{"compound": "SO2(ads) on clean Mo(110)", "system": "molecular adsorbate, areal density 0.89 nm⁻²", "method": "r2SCAN+rVV10", "remark": "at best metastable, as a reacted form is lower in r2SCAN+rVV10", "q_ads (Bader, net) [e]": -1.33, "Δφ upon adsorption [eV]": 0.01}
{"compound": "SiH3 adsorbed on the hydrogen-terminated Si0.5Ge0.5(100) surface with a (2×1) dimer reconstruction and a single H on each dimer atom", "system": "coverage 0.82 per nm², reacted: SiH4 (with H from the surface, unbound)", "method": "HSE06-D3//r2SCAN+rVV10", "remark": "not checked against measurements; one random arrangement of the alloy; other products may be lower", "energy change on reactive adsorption of the gas-phase molecule (negative if exothermic) [eV]": -1.18}
{"compound": "a shorted capacitor of wurtzite Al0.67Sc0.33N (0001) between Pt(111) electrodes", "system": "8 cation planes thick, ordered alloy with zigzag chains of the rarer cation, fcc Pt strained to fit the film, abrupt single-domain model, with Mg in place of all the outermost cations at its top interface, polarized away from the top interface", "method": "r2SCAN+rVV10", "remark": "not checked against measurements", "polarization along the film normal for the mid-film geometry at zero electric field, with respect to the layered hexagonal structure [μC/cm²]": 105.8, "electric displacement at the centre of the film [μC/cm²]": 105.6, "ε_zz at the film center (relative to bulk at the same in-plane lattice) [%]": 0.0, "bulk ⟨Δz⟩ (mean out-of-plane polar cation–anion offset) [Å]": 0.50}
{"compound": "amorphous Al2O3 surface with OH at an areal density of 7.2 nm⁻²", "system": "C atom (bonded to H, 2 C and Mg; one of 2 alike) of intact adsorbed MgCp2, adsorption density 0.90 nm⁻²", "method": "PBEsol ΔSCF on r2SCAN+rVV10 geometries", "remark": "its lab check passed, but had no case like this; one small patch, and a learned potential made the glass; the surface is metastable, as it has a lower form; partly dissociated, with a bond stretched by over 18%; a bond of the surface opens", "E_B(C 1s) (adsorbate-free surface E_vac = 0, calibrated to one experimental line) [eV]": 288.02}